Simulation summary

silicon diselenide (Ibam) (keeping the SiS2 lattice) was studied in PBE+D3(BJ), where its softest optical mode frequency at q = 0 (negative if unstable) equals 80.53 cm⁻¹, its relative permittivity εr (electronic contribution, averaged over directions) equals 6.719 and its directionally averaged long-wavelength refractive index equals 2.592.
FeMnPt6 (P4/mmm) was studied in SevenNet-l3i5 (machine-learned potential), where its softest optical mode frequency at q = 0 (negative if unstable) equals 39.39 cm⁻¹.
Within GGA-PBEsol, cubic barium chloride (Fm-3m) (+0.5% uniaxial deformation along [001]) is found to have a softest optical mode frequency at q = 0 (negative if unstable) of 130.3 cm⁻¹ and a relative permittivity εr (electronic contribution, averaged over directions) of 3.027.
alpha-stannous oxide (P4/nmm) (biaxial ε∥ = +1%, (001) plane) was studied in optB88-vdW, where its softest optical mode frequency at q = 0 (negative if unstable) equals 95.15 cm⁻¹.
Within rev-vdW-DF2, WTiSeTe3 (P3m1) is found to have a softest optical mode frequency at q = 0 (negative if unstable) of 21.55 cm⁻¹.
A 2D form of ferrous bromide (biaxially strained in plane by +1%) was studied in DFT-LDA, where its softest optical mode frequency at q = 0 (negative if unstable) equals 98.83 cm⁻¹.
Within PBE+D3(BJ), Al2SSe (P-3m1) is found to have a softest optical mode frequency at q = 0 (negative if unstable) of 23.80 cm⁻¹.
Within r²SCAN+D3(BJ), SSeTe2W2 (P3m1) is found to have a softest optical mode frequency at q = 0 (negative if unstable) of 22.69 cm⁻¹.